Simulation summary

We ran r2SCAN ΔSCF on r2SCAN+rVV10 geometries on a Hf atom (in C6H18HfN3; bonded to 3 N, and to P of the surface) of the adsorbed product of the step Hf(NMe2)4 → Hf(NMe2)3* + NMe2* on bare InP(110) surface (surface coverage 0.68 nm⁻²) (remark: its lab check passed, but had no case like this; its calibration, in a metal, may not carry over; the product may have lower forms; less sure for a transition metal in a compound) and found that its Hf 4f7/2 core-level binding energy (CLBE, from the surface's pre-adsorption vacuum level, aligned to one measured peak) is 20.89 eV.
When an In atom (bonded to 5 O; to 6 O without the defect; 2.45 Å from the defect) at an O vacancy (charge +2; the missing O was bonded to 3 In and 1 Zn; nearest metals In at 2.4 Å, In at 2.5 Å, Zn at 2.7 Å, In at 2.9 Å and Zn at 3.1 Å) in amorphous mixed oxide of indium, gallium and zinc in the atomic proportions 5:1:6 is calculated with DFT-r2SCAN (remark: such values missed their lab check, which had only other elements; a learned potential made the glass), the ¹¹⁵In C_Q is 272 MHz and the electric-field-gradient (EFG) asymmetry η is 0.76.
We ran HISS on a Hf_Al center in alpha-Al2O3 (R-3c) (net spin moment: 1 μB for charge 0, 0 μB for charge -1) (remark: a lower electronic state was found; such values missed their lab check) and found that its vertical excitation energy from the defect level to the CBM, initial charge state -1 is 3.79 eV and its vertical emission energy for recombination of a valence band hole with the defect in charge state -1 is 5.66 eV.
We ran DFT-HSE06 on the O_N-H_i complex in Si2N2O (Cmc21) (charge -1, spin 1/2, about C1 symmetry, nucleus: Si with 1 H at 1.47 Å, 1 O at 1.66 Å, 2 N at 1.80 to 1.81 Å and 1 Si at 2.48 Å, 2.48 Å from the atom with the most spin) (remark: this charge is never the stable one) and found that its atomic spin population (Voronoi partitioning) is 0.163 electrons, its spin-up minus spin-down s occupation in the atom's PAW sphere is 0.001 electrons, its net p-electron spin within the atom's projector augmented-wave sphere is 0.036 electrons and its integrated d spin density inside the atomic PAW sphere is 0.029 electrons.
We ran DFT-HSE06 on a vacancy of Ga next to a vacancy of P in zinc-blende GaP (F-43m) (charge -3, spin 1/2, about Cs symmetry) and found that its integrated spin density summed over all Ga sites is 0.66 electrons and its integrated spin density summed over all P sites is 0.34 electrons.
When TiCl4 on Ge(111) terminated by one H atom per surface Ge atom (molecularly adsorbed at 0.80 per nm²) is calculated with r2SCAN+rVV10 (remark: the gap nearly closes, so it's sensitive to the cell and method), the distortion energy of the surface on adsorption is 0.00 eV, the adsorbate distortion energy is 0.02 eV, the interaction energy of adsorbate and substrate frozen in their adsorbed geometries is -0.33 eV, the nonlocal correlation contribution to the adsorption energy (dispersion) is -0.26 eV, the ZPE change on adsorption is 0.01 eV and the largest harmonic wavenumber of the adsorbed species is 493 cm^-1.
We ran B3LYP-D4/C-PCM on TS3 for Si–O bond cleavage in Si(OH)F2-OSiH3 (SiO2 cluster model) by aqueous HF2⁻ (6 further explicit waters, etchant at 1 mol/L, associative path; at this point: H transfer) and found that its length of the Si–O bond to the leaving group is 1.859 Å and its magnitude of the imaginary vibrational frequency is 471 cm^-1.
We ran RPBE ΔSCF on r2SCAN+rVV10 geometries on an O atom (in C4MoO4; bonded to C; O-C 1.17 Å; one of 2 alike) of reacted Mo(CO)6 (split into C4MoO4 (on Ir) and 2 × CO (on Ir)) on bare Ir(111) (coverage 0.98 per nm²) (remark: not checked against measurements; other products may be lower) and found that its core-level shift (CLS) of O 1s, after addition of the surface's pre-adsorption work function, with respect to O bound to C in the free hexacarbonylmolybdenum(0) molecule is -3.36 eV.
We ran HSE06-D3(BJ)//r2SCAN+rVV10 with a ωB97M-V cluster correction on the reaction O-SiH(NMe2)2* + O3 → O-SiH(NMe2)(NMeCH2-OOOH)* (oxidant's insertion; following O-H* + SiH(NMe2)3 → O-SiH(NMe2)2* + HNMe2; the grafted Si is bonded to one O of the surface) on hydroxylated α-cristobalite SiO2(101) with 4.9 single silanols per nm² (surface cell area 1.63 nm²) (remark: not checked against measurements; a higher saddle may lie on the way; one determinant describes ozone poorly; the saddle covers only a later part of the step; the saddle may be that of another motion) and found that its ΔE‡ (from the start of the path) is -0.10 eV, its activation energy of the reverse reaction is 0.97 eV and its max(Ej − Ei) over all states i and later states j of the reaction path is 0.00 eV.
We ran binary-encounter-Bethe (BEB) theory on Hartree-Fock orbitals with an ωB97M-V threshold on gaseous BH3(OMe2) (name: (dimethyl ether)trihydridoboron) (remark: not checked against measurements) and found that its electron-impact total ionization cross section (TICS) at 12 eV is 0.269 Å², its electron-impact total ionization cross section (TICS) at 15 eV is 1.12 Å², its electron-impact total ionization cross section (TICS) at 20 eV is 3.15 Å², its electron-impact total ionization cross section (TICS) at 30 eV is 6.53 Å², its electron-impact total ionization cross section (TICS) at 50 eV is 9.41 Å² and its electron-impact total ionization cross section (TICS) at 70 eV is 10.1 Å².
When the gas-phase dissociative electron attachment e⁻ + AlMe2(OSiH3) → AlMe(OSiH3) + CH3⁻ is calculated with B2GP-PLYP-D3(BJ)//ωB97X-D3(BJ) (remark: not checked against measurements), the reaction threshold energy from thermochemistry at 0 K is 3.49 eV.
When the reaction CH3C(O)2CHC(CH3)O* → CH3C(O)2CHC(CH2)O* + H* on Mo(111) is calculated with r2SCAN+rVV10//rev-vdW-DF2 (remark: the same calculation in rev-vdW-DF2 missed its lab check), the activation barrier relative to the adsorbed reactant is 0.19 eV.
When Hf-alloyed SrTiO3 perovskite with 1 Hf on the Ti sublattice per 4 formula units ((111) epilayer with 0% biaxial strain, sp. gr. P1) is calculated with DFT-PBEsol (remark: not checked against measurements; for one orientation of the dopants), the computed energy band gap is 2.27 eV.
We ran r2SCAN+rVV10//rev-vdW-DF2 on the CH3 adlayer on the Si-terminated (10-11) surface of hexagonal MoSi2 (1.07 nm² surface supercell) (remark: not checked against measurements; the surface itself rearranges) and found that its mean adsorption energy per adsorbate at 8.4 per nm² (negative values mean binding) is -2.14 eV, its mean adsorption energy per adsorbate at 9.4 per nm² (negative values mean binding) is -2.06 eV and its mean adsorption energy per adsorbate at 11.2 per nm² (negative values mean binding) is -1.84 eV.
When the reaction N-H* + LaCp3 → N-La(C5H5)2* + CpH (LaCp3 = tris(cyclopentadienyl)lanthanum) on amorphous Si3N4 with 4.3 NH2 and 4.3 NH per nm² (1.16 nm² cell, gas at 10 Pa) is calculated with transition-state theory on ωB97M-V//r2SCAN+rVV10 (remark: r2SCAN+rVV10 missed its lab check on sticking probabilities; crowded by its periodic images; its edge-sharing tetrahedra may be unusually reactive; one patch of a glass that a learned potential made; the slab has a lower form), the log10 of the net rate per site in s⁻¹ at 150 °C, ignoring competing reactions is 0.7, the log10 of the net rate per site in s⁻¹ at 250 °C, ignoring competing reactions is 3.0, the log10 of the net rate per site in s⁻¹ at 350 °C, ignoring competing reactions is 2.7 and the log10 of the net rate per site in s⁻¹ at 450 °C, ignoring competing reactions is 2.2.
When an O atom (bonded to 1 Ga and 2 Zn; 3.90 Å from the defect) at an O vacancy (charge +2; the missing O was bonded to 1 In and 3 Zn; nearest metals In at 2.2 Å, Zn at 2.3 Å, Zn at 2.4 Å, Zn at 2.5 Å and Ga at 3.6 Å) in a-InGaZnO4 (low density, 5.24 g/cc) is calculated with DFT-r2SCAN (remark: such values missed their lab check; a learned potential made the glass; includes a lasting rearrangement of the glass), the C_Q(¹⁷O) is 4.43 MHz and the electric-field-gradient (EFG) asymmetry η is 0.53.
When the reaction SiH2I2 → SiH2I* + I* (opening one of the surface's Si-Si bonds) on dimerized Si(100)-(2×1) surface saturated with one H atom per dimer atom (surface cell area 1.18 nm², p = 10 Pa) is calculated with transition-state theory on ωB97M-V//r2SCAN+rVV10 (remark: r2SCAN+rVV10 missed its lab check on sticking probabilities; with estimated vibrations), the log10 of the forward rate constant from the adsorbed state (s⁻¹) at 250 °C is -6.7.
When the H2O adsorbate on W(110) is calculated with detailed balance with unit sticking on rev-vdW-DF2 (remark: this method missed its lab check on binding energies), the lg(k_des/s⁻¹) at T = 200 °C is 8.2, the lg(k_des/s⁻¹) at T = 300 °C is 9.3 and the lg(k_des/s⁻¹) at T = 400 °C is 10.1.
We ran DLPNO-CCSD(T)/CBS//B3LYP-D4 plus ωB97M-V/SMD solvation on the aqueous cleavage of the Si-O bond of Si(OH)F2-OSiH3 (a cluster model of SiO2) by NH2O⁻ (3 further explicit waters, etchant at 1 mol/L, associative path) (remark: this method missed its lab check) and found that its G(product complex) − G(separated reactants) at 25 °C is -33.8 kJ/mol.
We ran DFT (LDA) on t-ZrO2:Mg (P42/nmc) with 3.12% Mg on the cation sublattice and 1.56% charge-compensating V_O on the O sublattice (epitaxially strained to the (111) plane of the polar phase at +3% biaxial strain, in its own lowest-energy orientation, single Zr31MgO63 SQS) (remark: the same calculation in r2SCAN+rVV10 missed its lab check; the polar phase is strongly distorted; the tetragonal cell is distorted, and is tetragonal only on average) and found that its total energy relative to the ferroelectric orthorhombic (Pca2_1) film is -15.2 meV per formula unit.
When the gas-phase dissociative ionization e⁻ + NbMe → Nb⁺ + CH3 + 2 e⁻ is calculated with B2GP-PLYP-D3(BJ)//ωB97X-D3(BJ) (remark: not checked against measurements; an atom's spin-orbit lowering may be too small), the reaction threshold energy from thermochemistry at 0 K is 9.22 eV.
We ran RPBE + dilute-defect thermodynamics on a V_Ca center in calcium silicide CaSi (Cmcm) (remark: the same calculation in r2SCAN missed its lab check on diffusion in compounds) and found that its effective formation energy at 300 °C in the stoichiometric crystal is 1.23 eV, its apparent activation energy of defect formation at 300 °C for a 0.2 at.% Ca excess is 2.46 eV and its apparent activation energy of defect formation at 300 °C for a 0.2 at.% Si excess is 0.24 eV.
We ran r2SCAN+rVV10 on a 180° ferroelectric domain wall lying in the (21-30) plane of wurtzite MgTe (IDB* wall with one kink per 2.5 unit cells, moving by kink propagation) (remark: not checked against measurements) and found that its domain wall energy is 83.9 mJ/m², its energy barrier for domain-wall motion by one step, per unit area is 56.0 mJ/m², its zero-barrier field for rigid domain-wall motion at 0 K is 16 MV/cm and its domain-to-domain polarization change, ΔP is 87.7 μC cm⁻².
When a Zr_Ga center in beta-Ga2O3 (C2/m) (defect density 1e20 cm⁻³, oct. Ga site, defect charge +1, no ph-e scattering, b < c < a setting) is calculated with r2SCAN + T-matrix and Boltzmann transport (remark: this method missed its lab check on dopants that give free carriers; the defect's scattering is probably a little low), the lattice thermal conductivity κ_lat in the [100] direction at 300 K is 12.5 W/(m·K), the b-axis lattice thermal conductivity κ_lat at 300 K is 20.0 W/(m·K) and the κ_lat normal to the ab plane at 300 K is 15.8 W/(m·K).